DFT results

Formula, Case, Method, Remark, Result
EtSH adsorbed on bare amorphous InGaZnO4, "intact molecule, surface coverage 0.86 nm^-2", rev-vdW-DF2//r2SCAN+rVV10, "not checked against measurements; one small patch, and a learned potential made the glass; at best metastable, as a reacted form is lower in r2SCAN+rVV10", adsorption energy (negative if bound) -1.02 eV
alpha-Al₂O₃, "point defect Znᵢ, q = +2, w/o free-carrier scattering, directional avg.", HSE06 (partly with r2SCAN force constants) + T-matrix and Boltzmann transport, the same calculation in r2SCAN missed its lab check on dopants that give free carriers; the defect's scattering is probably a little low, lattice thermal conductivity at 300 K (1e17 defects/cm³) 37.3 W/(m K); lattice thermal conductivity at 300 K (1e18 defects/cm³) 37.2 W/(m K); lattice thermal conductivity at 300 K (1e19 defects/cm³) 35.8 W/(m K); lattice thermal conductivity at 300 K (1e20 defects/cm³) 27.8 W/(m K); lattice thermal conductivity at 300 K (1e21 defects/cm³) 14.1 W/(m K)